{"formula": "TaGeC2", "sg": "P63mc", "case": "(10-10) surface, 8.4 Å film", "xc": "r2SCAN+rVV10", "density of states within about 0.2 eV of the Fermi level [states/eV per atom]": 0.275}
{"formula": "TaMnSi4 (100) surface", "sg": "No. 12", "case": "11.7 Å film", "xc": "PBEsol", "density of states within about 0.2 eV of the Fermi level [states/eV per atom]": 0.472, "spin polarisation near the Fermi level [%]": 5.94, "largest spin moment on one atom [μB]": 1.462}
{"formula": "Ti2Sn (11-20) surface", "sg": "No. 194", "case": "4.7 Å film", "xc": "PBEsol", "density of states within about 0.2 eV of the Fermi level [states/eV per atom]": 1.320}
{"formula": "MoReS2Se2", "sg": "Cm", "case": "sheet, 2 layers", "xc": "PBE+rVV10L", "density of states within about 0.2 eV of the Fermi level [states/eV per atom]": 0.435}
{"formula": "PtAl (110) surface", "sg": "No. 123", "case": "13.7 Å film", "xc": "PBEsol", "density of states within about 0.2 eV of the Fermi level [states/eV per atom]": 0.334}
{"formula": "NiAl3 (11-20) surface", "sg": "No. 166", "case": "7.0 Å film", "xc": "PBEsol", "density of states within about 0.2 eV of the Fermi level [states/eV per atom]": 0.510}
{"formula": "HfZrTaSe6", "sg": "No. 149", "xc": "PBE+D3(BJ)", "density of states within about 0.2 eV of the Fermi level [states/eV per atom]": 0.373}
{"formula": "TaAg3 (111) surface", "sg": "No. 221", "case": "7.2 Å film", "xc": "WC", "density of states within about 0.2 eV of the Fermi level [states/eV per atom]": 1.817}
{"formula": "WTiC2", "case": "(11-20) film, about 8 Å thick ({110} on the underlying cubic axes)", "xc": "RPBE", "density of states within about 0.2 eV of the Fermi level [states/eV per atom]": 0.506}
{"formula": "α-Bi2Pd (001) surface", "sg": "No. 12", "case": "22.4 Å film", "xc": "PBE", "density of states within about 0.2 eV of the Fermi level [states/eV per atom]": 0.449}
{"formula": "Zr2Ag (001) surface", "sg": "No. 139", "case": "6.0 Å film", "xc": "r2SCAN", "density of states within about 0.2 eV of the Fermi level [states/eV per atom]": 1.649}
{"formula": "MnCoP (010) surface", "sg": "No. 62", "case": "3.4 Å film", "xc": "PBEsol", "density of states within about 0.2 eV of the Fermi level [states/eV per atom]": 0.854, "spin polarisation near the Fermi level [%]": -18.14, "largest spin moment on one atom [μB]": 2.810}
{"formula": "HfSeTe", "sg": "P-3m1", "case": "sheet, 1 layer", "xc": "PBE", "density of states within about 0.2 eV of the Fermi level [states/eV per atom]": 0.223}
{"formula": "PtAu (10-10) surface", "sg": "No. 166", "case": "4.9 Å film", "xc": "PBE", "density of states within about 0.2 eV of the Fermi level [states/eV per atom]": 0.968}
{"formula": "alpha-WSi2 (001) surface", "case": "3.9 Å film", "xc": "LDA", "density of states within about 0.2 eV of the Fermi level [states/eV per atom]": 1.135}
{"formula": "MnFeNi", "sg": "P3m1", "case": "(11-20) surface, 6.1 Å film", "xc": "PBE", "remark": "doubtful", "density of states within about 0.2 eV of the Fermi level [states/eV per atom]": 1.594}